Calculated properties

With HSE06, we obtain for holes self-trapped as a peroxide in the +2 charge state in amorphous gallium zinc oxide (Ga:Zn atomic ratio 1:5) (on atoms up to a few Å from a valence-band-edge O atom initially bound to Zn (1.89 Å), Zn (1.90 Å) and Zn (1.92 Å)) (remark: a learned potential made the glass; not checked against measurements, and a related check on crystals missed; one site in one model) a transition level below conduction band (+2/0) of 1.92 eV and a transition level above valence band (+2/0) of 0.66 eV.
With transition-state theory on r²SCAN-D4//PBE0-D3(BJ), we obtain for the gas-phase reaction SiCl3(OMe) → SiHCl3 + HCHO (remark: not checked against measurements) a log10 of the high-pressure rate constant in s⁻¹ (200 °C) of -23.3, a log10 of the high-pressure rate constant in s⁻¹ (300 °C) of -17.0 and a log10 of the high-pressure rate constant in s⁻¹ (400 °C) of -12.6.
Calculations on the gas-phase electron-impact dissociative ionization AsF2Cl + e⁻ → F⁺ + AsFCl + 2e⁻ with PBE0-D3(BJ)//ωB97X-D3(BJ) (remark: not checked against measurements) yield a thermochemical threshold energy at 0 K of 22.03 eV.
Calculations on Zn/1H-MoS2 free-standing monolayer with a four-S vacancy cluster made of two adjacent empty columns (one Zn atom) with RPBE on r²SCAN+rVV10 geometries (remark: not checked against measurements) yield a barrier to pass through the sheet from where it lands of 2.04 eV.
With LAK on r²SCAN geometries, we obtain for an O atom (bonded to 2 Ga and 1 Zn at 1.87 to 1.96 Å) in am-InGaZnO4 (defect-free quenched configuration #8) (remark: such values missed their lab check; a learned potential made the glass) a quadrupole coupling C_Q of ¹⁷O of 4.60 MHz.
Calculations on the reaction SiCH3* + H* → CH4* + Si* on Si-terminated tetragonal MoSi2(112) precovered with 14.5 O per nm² (periodic surface cell of 1.24 square nanometres) with harmonic transition-state theory on rev-vdW-DF2 (remark: this method missed its lab check on clean surfaces' barriers; the surface itself rearranges; the layer rearranges into a higher form than its reference, and a lower one may exist; the layer has a lower arrangement that the search missed; may include a further rebuilding of the surface; a lower minimum lies just before the saddle) yield a log10 of the forward rate constant in s⁻¹ (200 °C, per site at unit coverages) of -5.4, a log10 of the forward rate constant in s⁻¹ (300 °C, per site at unit coverages) of -2.1 and a log10 of the forward rate constant in s⁻¹ (400 °C, per site at unit coverages) of 0.3.
Calculations on gaseous V(NH2)4 (name: tetraamidovanadium) with ωB97X-D3(BJ) yield a zero-point energy of 2.756 eV.
With ωB97M-V//ωB97X-D3(BJ), we obtain for gaseous AlMe(SH) (name: methyl(sulfanyl)aluminium) a Al 3p share of the orbital emptied by vertical ionization of 34 %, a Al 3s share of the orbital emptied by vertical ionization of 33 %, a S 3p share of the orbital emptied by vertical ionization of 12 %, a C 2p share of the orbital emptied by vertical ionization of 9 %, a share of the orbital emptied by vertical ionization that lies outside the free atoms' occupied shells of 7 % and a root-mean-square radius of the orbital emptied by vertical ionization of 1.9 Å.
With rev-vdW-DF2, we obtain for the reaction Si(CH3)(OC(CF3)(CHC(CF3)(O)))* → SiOC(CF3)(CHC(CF3)(O))* + CH3* on Ru(0001) (remark: this method missed its lab check) an activation barrier from the adsorbed reactant of 1.08 eV.
Calculations on cleavage of the SiCl(OH)–OH bond in gas-phase SiCl(OH)2 with ωB97M-V//ωB97X-D3(BJ) (remark: not checked against measurements) yield a bond dissociation energy at 0 K of 3.25 eV.
With r²SCAN with half a core hole, we obtain for an O atom (neighbours Zn at 1.96 Å (which has 4 O), In at 2.02 Å (5 O), In at 2.14 Å (6 O)) in a-InZnO (In:Zn = 1:1) (sample 1, generated by quenching, no defect introduced, smeared by 1 eV, energy axis anchored to the peak position measured for ZnO) (remark: such values missed their lab check; a learned potential made the glass) an onset of the O K-edge absorption (where the cross-section reaches 0.25 Mb) of 530.97 eV, a centroid of the O K-edge absorption (over 528 to 548 eV) of 538.43 eV, a peak energy of the O K-edge absorption (1st of 3 peaks) of 533.8 eV, a peak energy of the O K-edge absorption (2nd of 3 peaks) of 536.3 eV and a peak energy of the O K-edge absorption (3rd of 3 peaks) of 539.7 eV.
Calculations on randomly placed Ni vacancies in NiSi (Pnma) (6.2 per 100 lattice sites, or 12% of the Ni sites) with r²SCAN on PBEsol geometries (remark: a cell changed shape, which a film might not allow) yield a rough share of the projected density of states at the Fermi level (on Ni) of 77 % and a rough share of the projected density of states at the Fermi level (on Si) of 23 %.
Calculations on the gas-phase dissociative electron attachment e⁻ + Si(CH2Ph)F3 → SiF3 + CH2Ph⁻ with r²SCAN-D4//ωB97X-D3(BJ) (remark: not checked against measurements) yield a thermochemical threshold energy at 0 K of 2.62 eV.
With LAK + Landauer transport, we obtain for the fcc Cu(111) / 4 atomic planes of CsCl-type NiAl(110) / fcc Cu(111) junction (stacking sequence from the bottom, 16:8:16 surface-cell match, coherency strain at most 3.3%, relative azimuthal rotation of close-packed rows between neighbours 10° then 10°, untwinned leads of identical orientation) (remark: the same calculation in r2SCAN missed its lab check on sharp joins of pure metals; an idealized interface) a specific resistance of 0.521 fΩ m², a mean electron reflection probability of 36.7 % and a Landauer conductance per area of 0.7046 ×10¹⁵ S/m².
Calculations on the second intermediate in the aqueous cleavage of the Sn-O bond of Sn(CH3)(OH)2-OSn(OH)2CH3 (a cluster model of a tin-oxo resist) by HF (3 further explicit waters, etchant at 1 mol/L, a path on which the metal first binds the new group; at this point: with the bond whole and a new group other than water on the metal) with ωB97M-V/SMD//B3LYP-D4 yield a Sn-O Wiberg bond order (bond to the leaving group) of 0.35, an intrinsic atomic orbital charge on the central Sn of 1.90 e, an intrinsic atomic orbital charge on the leaving O of -0.87 e and a Sn-F Wiberg bond order (new bond) of 0.43.
Calculations on the etch step (*CH2)(*O)2SiF + HF(g) + H2O(g) → (*CH2)(*O)SiF2 + *OH + H2O(g) (HF breaking the Si-O back bond, with H2O as the proton's relay; CH2 in place of one of the site's O neighbours) on hydroxylated α-cristobalite SiO2(101) (4.9 OH/nm², single silanols) (lateral cell size: 1.63 nm²) with r²SCAN+rVV10 (remark: this method missed its lab check on barriers; a better way to the gas may need less) yield an overall barrier (largest rise from any state to a later one, desorption included) of 1.44 eV.
With binary-encounter-Bethe (BEB) theory on Hartree-Fock orbitals with an ωB97M-V threshold, we obtain for gaseous WO2F (name: fluorodioxotungsten) (remark: not checked against measurements; Hartree-Fock's electronic state may differ from DFT's) a peak total electron-impact ionization cross section of 7.17 Å² and an electron energy at the peak of the ionization cross section of 102 eV.
Calculations on a Cl interstitial defect (Cl_i) in PtSi (Pnma) with RPBE + defect scattering theory (remark: not checked against measurements; the crystal distorts easily, so it may depend on the cell; a host atom left its site as it relaxed) yield a residual resistivity in the dilute limit (averaged over directions) of 48.7 μΩ cm per at.%.
With optB88-vdW//rev-vdW-DF2, we obtain for AlH2Cl on the mixed aluminum/cobalt-terminated CoAl (110) surface (remark: the same calculation in rev-vdW-DF2 missed its lab check) an adsorption energy (negative if bound) of -3.34 eV and a formation energy (against Al(s), HCl(g) and H2(g)) of -3.73 eV.
With CCSD(T)//ωB97X-D3(BJ), we obtain for the gas-phase formation of MoH(O)2I and SiHCl2I from MoO2I2 and SiH2Cl2 via ligand exchange (remark: not checked against measurements) a reaction enthalpy at 298 K of 65.5 kJ/mol.
With rev-vdW-DF2, we obtain for the band of the symmetric N-H stretch of weakly hydrogen-bonded NH2 bonded to Si (one mode per cell) at the reacting site after the step N-MoCl4* + NH3 → N-MoCl3(NH2)* + HCl (earlier: MoCl5 binds at N-H and loses Cl as HCl; one surface proton had also moved) on (0001) face of beta-Si3N4 carrying 6.0 NH2 sites and 6.0 NH sites per nm² (slab model with a cell area of 1.5 nm²) (remark: such values missed their lab check in r2SCAN+rVV10; the product may have lower forms) a harmonic wavenumber of 3378 cm-1.
With RPBE ΔSCF on r²SCAN+rVV10 geometries, we obtain for a surface Co atom (bonded to 9 Co, and to C of the adsorbate; level with the adsorbate-free surface's top heavy atom; one of 3 alike) beside reacted SiMe3Cl (split into C2H6Si (on Co), CH3 (on Co) and Cl (on Co)) on clean Co(0001) (coverage 1.19 × 10¹⁴ cm⁻²) (remark: its lab check passed, but had no case like this; other products may be lower; about the mean of a spin-split line) a core-level Co 2p3/2 binding-energy shift (relative to the substrate's own line) of -0.13 eV.
Calculations on the aqueous conversion of [Ni(C4H5NO4)(H2O)3] (octahedral, triplet, ligand bound by 1 amine N and 2 carboxyl O) to [Ni(C4H5NO4)(H2O)4] (octahedral, triplet, ligand bound by 1 amine N and 1 carboxyl O) (balanced by liquid water; ligand, in any protonation state: iminodiacetate) with LC-ωPBE-D3(BJ)/SMD//B3LYP-D4 with no outer waters (remark: not checked against measurements) yield a standard Gibbs energy change at 25 °C of 39.1 kJ/mol.
With HSE06, we obtain for an Au interstitial defect (Au_i) in α-Al2O3 (remark: this charge state isn't settled) a distance from the Au atom to its nearest neighbour, O (charge -3) of 2.22 Å and a distance from the Au atom to its nearest neighbour, Al (charge -5) of 2.24 Å.
Calculations on MoHCl3(a) → MoCl3(a) + H(a) on the Mo(110) facet with optB88-vdW//rev-vdW-DF2 (remark: the same calculation in rev-vdW-DF2 missed its lab check; further bonds break past the saddle) yield an activation barrier from the adsorbed reactant of 0.69 eV.
Calculations on an O dopant on a Se site (O_Se) in 2H-MoSe2 with DD-RSH-CAM yield an only stable charge of 0.00 e.
With ωB97M-V//r²SCAN+rVV10, we obtain for the etch step (*Ge)SiCl3 + Cl2(g) → *GeCl + SiCl4(g) (Cl2 breaking the last Si-Ge back bond; once the site has reacted with 2 Cl2; Ge in place of three of the site's Si neighbours) on Si(100)-(2×1), with one Cl on each dimer atom (1.18 nm² cell) (remark: not checked against measurements; includes the strain of a crowded layer) a reaction energy (from the separated reactants to the separated products) of -3.85 eV.
Calculations on NaTl-type LiZn with r2SCAN yield a lattice constant a of 6.0971 Å. In the lab, it shows a = 6.21 Å (NaTl type).
Calculations on the gas-phase dissociative electron attachment e⁻ + Ru(allyl)I → Ru(allyl) + I⁻ with r²SCAN-D4//ωB97X-D3(BJ) (remark: not checked against measurements) yield a thermochemical threshold energy at 0 K of 0.20 eV.
With r²SCAN+rVV10, we obtain for SiHMe3 adsorbed on hydroxylated hexagonal La2O3(0001), with 10.0 OH per nm² (molecular adsorption, coverage 0.83 nm⁻²) (remark: one of several forms of this termination; the surface is metastable, as it has a lower form) a deformation energy of the surface of 0.02 eV, a deformation energy of the adsorbate of 0.02 eV, an interaction energy of the deformed adsorbate and surface of -0.58 eV and a nonlocal dispersion term of the adsorption energy of -0.35 eV.
With r²SCAN ΔSCF on HSE06 geometries, we obtain for an O atom (bonded to 2 Si at 1.59 to 1.62 Å with an angle of 144°; 1.7 Å from the defect's centre; 0.2 Å into the amorphous SiO2 from the interface) at a regular Si-Si bond with added Cl (charge -1; 1.1 Å into the Si from the interface) in a stack of (001)Si/SiO2 structure (model no. 2) (remark: atoms' shifts narrowly missed their lab check; one small model of the interface; the passivant doesn't stay bonded at the defect) a core-level O 1s binding-energy shift (relative to the same atom without the defect) of -0.42 eV.
With r²SCAN ΔSCF, we obtain for a carbon divacancy (V_C–V_C) in 4H-SiC (P63mc) (4H polytype, charge 0, on the C site with 4 Si at 1.89 Å, atom: Si with 3 C at 1.85 to 1.87 Å, 2.0 Å from the defect) (remark: such values missed their lab check; the frozen core may make Si's shifts 10 to 20% too large) a core-level Si 2p binding-energy shift (relative to the same site in the perfect crystal) of 0.07 eV, a core-level Si 2p binding-energy shift (relative to the mean over Si's sites in the perfect crystal) of 0.05 eV, an initial-state part of the Si 2p shift (relative to the same site in the perfect crystal) of 0.66 eV and a final-state (screening) part of the Si 2p shift (relative to the same site in the perfect crystal) of -0.59 eV.